DFT results

Within optB88-vdW, cubic Cu2 Zn1 Zr1 [Fm-3m, cubic] is found to have a DOS within ~0.2 eV of E_F of 0.359 states/eV per atom and an average v_F of 5.351 10⁵ m/s. Within DFT-r2SCAN, trigonal Ag1 F6 Ga1 Sn1 [P3, trigonal] (+3% biaxial strain in the (0001) plane) is found to have a lattice parameter a of 5.760 angstrom, a calculated density of 5.334 g/cm3, a shortest Ag nearest-neighbour distance of 2.504 angstrom and a lattice strain Δd/d_0 of the (0001) planes of -2.315 %. Within DFT-r2SCAN, orthorhombic In2 Ni6 Sc3 Zn1 [Immm, orthorhombic] is found to have a mean separation ⟨d⟩ between zinc and its 8 closest neighbors of 2.577 angstrom. Within DFT-r2SCAN, hexagonal Ag5 Hf1 [P-62m, hexagonal] is found to have a ρ_ab (phonon-limited, 300 K) of 21.66 μΩ·cm, a ρ_ph(300 K) along c of 22.60 μΩ·cm, an e-ph coupling constant of 0.455 and a conduction-electron mean free path at 300 K of 6.320 nm.